copper aluminum oxide (space group I-42d, tetragonal) by DFT-HSE06 → calculated E_g (direct) 1.61 eV, calculated band gap with SOC 1.51 eV, calculated E_g^dir (with SOC) 1.57 eV
CsRb5ZnFeO5 (space group Cm, monoclinic) by DFT-HSE06 → calculated E_g (direct) 2.49 eV